DFT results

crystal; symmetry; case; theory; remark; result; experiment
zinc-blende SiC; -; (100) surface, terminated by C over Si, from the bulk band edges; DFT-HSE06; -; electron affinity 4.13 eV; SiC (3C, F-43m): electron affinity 3.8 eV
tetragonal NiSi3P4; I-42m; (001) surface, terminated by NiSi over 2 P, from the bulk band edges; DFT-r2SCAN; -; ionization potential 4.48 eV; -
tetragonal ZrO2; -; Vac_Zr-mediated La_Zr diffusion, charge state -5; DFT-r2SCAN; "r2SCAN's barrier changed by -3.96 eV from the smaller supercell to the larger, so it may not be converged in the cell's size; With this defect the whole of the smaller supercell can distort from the tetragonal structure, and fall in r2SCAN by 1.0 eV; The lowest form's or the saddle's largest moves, in the smaller cell and then in HSE06, add up to over 0.8 Å, so HSE06's value is less sure"; "migration barrier (in all three dimensions) 3.17 eV; top of the highest hop in which the guest moves 2.48 eV"; -
BaSn2O3; C2/c; Nd on Sn's site, in the growth that favours it most; r2SCAN with HSE06 band edges; further charges may be stable; formation energy with Fermi level at valence band top (charge +1) 0.53 eV; -
petedunnite (CaZnSi2O6); C2/c; Al on Si's site, in the growth that favours it most; r2SCAN with HSE06 band edges; -; formation energy with Fermi level in mid gap 0.37 eV; -
β-CuI; P-3m1; (0001) surface, terminated by I over Cu; r2SCAN+rVV10; -; surface energy 0.14 J/m²; -
hexagonal Sr3Co(CN)3; P63/m; (0001) surface, terminated by Sr3Co(CN)3 over Sr3Co(CN)3, from the bulk band edges; DFT-HSE06; -; ionization potential 2.82 eV; -
CuIn3P2Te2; P-4m2; N on Te's site, in the growth that favours it most; r2SCAN+rVV10 with HSE06 band edges; further charges may be stable; "formation energy with Fermi level at valence band top (charge 0) 2.88 eV; formation energy with Fermi level at valence band top (charge -1) 3.21 eV"; -
La3BeAlS7; P63; (10-10) surface, ending in half a plane of Al over S; DFT-r2SCAN; -; tensile surface stress averaged over directions 0.0 N/m; -
orthorhombic MgCd2S3; Imm2; F on the S site (F_S), Wyckoff position 2b at (0, 0.5, 0.27), most favourable chemical potential limit for the defect; r2SCAN with HSE06 band edges; further charges may be stable; formation energy with Fermi level in mid gap 0.92 eV; -
monoclinic Sc5TiN6; C2/m; neutral N vacancy defect (Vac_N), Wyckoff position 8j (0.24, 0.34, 0.74), N-rich limit; DFT-r2SCAN; -; "unrelaxed formation energy 4.66 eV; change of net moment 0.0 μB"; -
Ag2HgGeS4; I-42m; (001) surface, ending in half a plane of Ag over 2 S, from the bulk band edges; DFT-HSE06; -; electron affinity 4.43 eV; -